Computed values

Within GGA-PBEsol, Y4Cu2LiAgC2 (space group I4/mmm) is found to have a bulk modulus of 92 GPa.

BaSr3S4 (space group P4/mmm, #123) was studied in GGA-PBEsol, where its electron effective mass equals 0.41 m_e.

Mg2CuGaSe4 (space group I-42m, #121) (uniaxially strained by +2.4% along [110]) was studied in GGA-PBEsol (remark: doubtful), where its static dielectric constant equals 9.8.

WAlO4 (space group Cmmm) (+3.6% biaxial strain in the (010) plane, other dimensions held) was studied in LDA, where its calculated band gap equals 0.00 eV.

Within SevenNet-0 (machine-learned potential), Ba2YO4 (space group I4/mmm, #139) is found to have a shear modulus (Hill average) of 40.40 GPa, a Young's modulus (Hill average) of 104.1 GPa, an elastic constant C11 of 150.0 GPa, an elastic constant C12 of 43.40 GPa, an elastic constant C13 of 49.50 GPa and an elastic constant C33 of 152.0 GPa.

Within r²SCAN, SnGe5 (space group P3m1) (at 3 GPa) (remark: without LO-TO splitting) is found to have a highest zone-center phonon of 295 cm-1.

Au3AsTe4 (space group I-42m) (on the lattice of Cu3AsTe4) was studied in HSE12s, where its calculated band gap equals 0.00 eV.

Cd6SeS5 (space group P-62m) was studied in LDA, where its volume equals 19.8 Å³/atom.

Ge3SiO8 (space group C2/m) was studied in GGA-PBEsol, where its bulk modulus equals 245 GPa.

SrCd3O4 (space group Pm-3m, #221) was studied in vdW-DF-C09, where its formation energy equals -1.70 eV/atom.

Within HSEsol, RbFeIrAs2 (space group I-4m2, #119) (remark: doubtful: it relaxed to a cell whose proportions differ from the given one's by over 8%) is found to have a calculated band gap of 0.00 eV.

Ga2SbBi (space group P-4m2, #115) was studied in r²SCAN, where its shear modulus (Hill average) equals 28.07 GPa, its Young's modulus (Hill average) equals 70.33 GPa, its elastic constant C11 equals 88.62 GPa, its elastic constant C12 equals 19.08 GPa, its elastic constant C13 equals 34.16 GPa and its elastic constant C33 equals 74.75 GPa.

Within mBEEF, Ti4Pt4Si3Ge (space group P-43m, #215) is found to have a calculated band gap of 1.04 eV.

HfIn2Sn (space group I-4m2, #119) was studied in GGA-PBEsol, where its volume equals 21.9 Å³/atom.

YGaCO (space group P63mc) was studied in MACE-MPA-0+D3(BJ) (machine-learned potential), where its shear modulus (Hill average) equals 71.00 GPa, its Young's modulus (Hill average) equals 183.1 GPa, its elastic constant C11 equals 256.4 GPa, its elastic constant C12 equals 89.92 GPa, its elastic constant C13 equals 93.07 GPa and its elastic constant C33 equals 242.2 GPa.

Within CAM-B3LYP, GeAs2Te4 (space group R-3m) is found to have a calculated band gap of 1.86 eV.